{"formula": "Sn2PtS6", "sg": "C2/m", "xc": "GLLB-SC", "remark": "doubtful", "hole conductivity effective mass (directional harmonic mean) [m₀]": 0.888}
{"formula": "MgHg4S4Se", "sg": "Imm2", "xc": "r²SCAN", "remark": "doubtful: the gap is so narrow that the bands may be inverted", "hole conductivity effective mass (directional harmonic mean) [m₀]": 0.114}
{"formula": "Hf2TiSiO8", "sg": "Cmm2", "case": "(001)-plane biaxial strain: -3%, cell clamped out of plane", "xc": "PBEsol", "hole conductivity effective mass (directional harmonic mean) [m₀]": 2.058, "mean in-plane stress (negative in compression) [GPa]": -17.93}
{"formula": "SnSi5C6", "sg": "P-4m2", "xc": "LDA", "remark": "doubtful", "hole conductivity effective mass (directional harmonic mean) [m₀]": 0.621}
{"formula": "HfGeN2O", "sg": "Cc", "xc": "PBEsol", "remark": "doubtful", "hole conductivity effective mass (directional harmonic mean) [m₀]": 2.881}
{"formula": "ZrOs2Sn", "sg": "Fm-3m", "xc": "PBEsol", "hole conductivity effective mass (directional harmonic mean) [m₀]": 0.128, "G_H [GPa]": 116.5, "modulus of elasticity (Hill average) [GPa]": 300.3, "C11 [GPa]": 378.9, "C12 [GPa]": 165.5}
{"formula": "ZrS2", "sg": "P63mc", "case": "+0.5% biaxial strain in the (0001) plane", "xc": "r²SCAN+rVV10", "hole conductivity effective mass (directional harmonic mean) [m₀]": 0.846, "strain-induced change in total energy [meV atom⁻¹]": 0.551, "mean in-plane stress (negative in compression) [GPa]": 0.811}
{"formula": "Sr2NiPdS4", "sg": "C2/m", "case": "keeping the Sr2NiPdSe4 lattice", "xc": "PBEsol", "remark": "doubtful: the gap is so narrow that the bands may be inverted", "hole conductivity effective mass (directional harmonic mean) [m₀]": 2.918}